Computed values

Crystal	Space group	Method	Remark	Energy relative to the 1T phase [meV/atom]
PtTe2	P63/mmc	MACE-MPA-0 (machine-learned potential)	doubtful: it includes the strain energy of another functional's geometry	293.5
PdSe2	Pa-3	PET-OMAD-S (machine-learned potential)	doubtful: it includes the strain energy of another functional's geometry	22.79
2H-VTe2	P63/mmc	AM05+SOC	doubtful: it includes the strain energy of another functional's geometry	-15.60